Simulation summary

compound & symmetry & system & theory & remark & result \\
\hline
SiO2(0001) (α-quartz, 9.7 geminal SiOH/nm²) & - & etch step (*O)2SiF(OH) + HF(g) + NH3(g) → (*O)2SiF2 + H2O(g) + NH3(g) (HF replacing OH, with NH3 as the proton's relay), 1.44 nm² supercell & rev-vdW-DF2//r2SCAN+rVV10 & r2SCAN+rVV10 missed its lab check on barriers; a higher saddle may lie on the way; the saddle covers only a later part of the step; the saddle may be that of another motion & transition-state energy (relative to the separated reactants) -0.55 eV \\
InGaZnO4 quenched into the amorphous state at 270 K ps⁻¹ & - & O atom (bonded to 1 In, 1 Ga and 2 Zn at 1.92 to 2.26 Å), quenched structure 3, no defects & DFT-r2SCAN & such values missed their lab check; a learned potential made the glass & quadrupole coupling C_Q of ¹⁷O -1.00 MHz; field-gradient asymmetry η 0.70 \\
tungsten disilicide (WSi2) & I4/mmm & vacancy-mediated nickel diffusion, substitutional on the W site, paired with V_W & optB86b-vdW on r2SCAN geometries & not checked against measurements; an upper bound; activation energies built on it missed their lab check & migration barrier (within the (001) plane) 6.36 eV; upper bound on the migration barrier (in all three dimensions) 6.76 eV; top of the highest hop in which the guest moves (above the lowest guest-vacancy pair) 2.68 eV \\
reaction SiH2(NSi2H6)(g) + e⁻ → SiH(NSi2H6)⁻(g) + H(g) & - & - & B2GP-PLYP-D3(BJ)//ωB97X-D3(BJ) & not checked against measurements & thermochemical threshold energy at 0 K 1.58 eV \\
β-Si3N4(0001) with 6.0 Cl and 6.0 NH per nm² & - & etch step (*N)2(*NH)SiCl + H2O(g) → (*N)2(*NH)Si(OH) + HCl(g) (H2O replacing Cl), 1.50 nm² cell & r2SCAN+rVV10 & not checked against measurements & adsorption energy before reaction (negative if bound) -0.17 eV; reaction energy (from the separated reactants to the separated products) -0.24 eV; reaction energy (from the separated reactants to the adsorbed products, before desorption) -0.55 eV; desorption energy of the gaseous product 0.31 eV \\
TiAl & P4/mmm & C migration by the interstitial mechanism & PBEsol on rescaled r2SCAN geometries & not checked against measurements; run without spin, though r2SCAN would give the crystal moments; reaching this path from the most stable site may cost more & migration barrier for diffusion in three dimensions (without zero-point energy) 2.61 eV; migration barrier for diffusion in three dimensions (with zero-point energy from r2SCAN) 2.56 eV \\
hydroxylated (-111) face of monoclinic-phase HfO2 bearing 2.3 terminal and 2.3 bridging OH groups per square nanometer & - & C atom (bonded to 3 H and In, and to Hf of the surface) of intact adsorbed InMe3, coverage 0.76 × 10¹⁴ cm⁻² & HSE06 ΔSCF on r2SCAN+rVV10 geometries & its lab check passed, but had no case like this & core-level C 1s binding energy (from the vacuum level of the adsorbate-free surface, calibrated to one measured line) 288.51 eV \\
a-Al2O3 with an OH site density of 7.2 sites/nm² & - & reaction O-H* + MoCl5 → O-MoCl4* + HCl at a full inhibitor layer of phenol (bound by phenol + OH* → C6H5O* + H2O; 3.6 per nm²), less one molecule per cell,, in-plane cell area 1.11 nm², pressure of the gas 10 Pa & transition-state theory on HSE06-D3(BJ)//r2SCAN+rVV10 & not checked against measurements; one patch of a glass that a learned potential made; the slab has a lower form; with estimated vibrations & log10 of the net rate per site in s⁻¹, ignoring competing reactions (250 °C) 2.2; log10 of the net rate per site in s⁻¹, ignoring competing reactions (400 °C) 2.4; log10 of the net rate per site in s⁻¹, ignoring competing reactions (550 °C) 1.9 \\
L12 ScIr3 & - & - & RPBE & not checked against measurements & Fermi surface area summed over both spins 48.3 Å⁻²; mean Fermi velocity 4.99 ×10⁵ m/s; density of states at the Fermi level 1.26 states/(eV atom) \\
pseudomorphic Si0.75Ge0.25(001)-2×1 on the Si lattice (−1.0% strain), with co-adsorbed H on sites surrounding the reaction site & - & reaction Cl* + H* → HCl(g) (recombinative desorption) at neighbouring atoms of two dimers in one row (Ge-Cl and Ge-H), surface cell area 2.36 nm² & RPBE//r2SCAN+rVV10 & not checked against measurements; one random arrangement of the alloy & reaction energy (to the separated products) 1.94 eV \\
[Co(C2O4)(H2O)4](aq) & - & octahedral, quartet, ligand bound by 2 carboxyl O; ligand, in any protonation state: oxalate & ωB97M-V/SMD//B3LYP-D4 with no outer waters & - & HOMO energy -9.440 eV; LUMO energy (may be a diffuse state) 0.526 eV; continuum solvation energy -352.4 kJ/mol; dipole moment 27.79 D \\
reaction ReO3F(g) + e⁻ → ReO2F⁻(g) + O(g) & - & - & B2GP-PLYP-D3(BJ)//ωB97X-D3(BJ) & not checked against measurements & thermochemical threshold energy at 0 K 4.08 eV \\
MeSH adsorbed on bare NiSi(010), in the setting Pnma, whose b is the shortest axis & - & coverage 0.89 per nm², reacted: split into CH3S (on Si) and H (on Si), 1 S-H bond opened & RPBE & not checked against measurements; the thin slab distorts; the surface is metastable, as it has a lower form; other products may be lower & reactive adsorption energy from the gas (negative if exothermic) -1.28 eV \\
otherwise H-covered 4H-SiC(000-1) & - & reaction PH2* → PH* + H* (decomposition of an adsorbed fragment; the group's H moves to a surface C atom that is two bonds from its site) at two neighbouring top atoms (C-PH2 and bare C), 0.98 nm² cell & r2SCAN+rVV10 & - & H-C distance at the transition state (a bond that the reaction forms) 1.61 Å; P-H distance at the transition state (a bond that the reaction breaks) 1.65 Å; lower bound on the transition state's imaginary frequency 1402 cm-1 \\
reaction Rh(MeCp)(chd)* → Rh(MeCp)* + chd* on Rh(111) & - & chd: 1,3-cyclohexadiene & harmonic transition-state theory on optB88-vdW//rev-vdW-DF2 & the same calculation in rev-vdW-DF2 missed its lab check on barriers; the saddle is mainly another motion than the bond's breaking & log10 of the forward rate constant in s⁻¹ (200 °C) 3.7; log10 of the forward rate constant in s⁻¹ (300 °C) 5.3; log10 of the forward rate constant in s⁻¹ (400 °C) 6.4; log10 of the backward rate constant in s⁻¹ (300 °C, per site at unit coverages) -13.1; log10 of the reaction probability per collision from the gas (300 °C) -0.3 \\
second transition state in the aqueous cleavage of the Si-Si bond of Si(OH)3-SiH3 (a cluster model of silicon) by OH⁻ & - & 3 further explicit waters, etchant at 1 mol/L, associative path; at this point: Si-Si breaks & ωB97M-V/SMD//B3LYP-D4 & - & Si-Si Wiberg bond order (bond to the leaving group) 0.39; intrinsic atomic orbital charge on the central Si 1.78 e; intrinsic atomic orbital charge on the leaving Si -0.17 e \\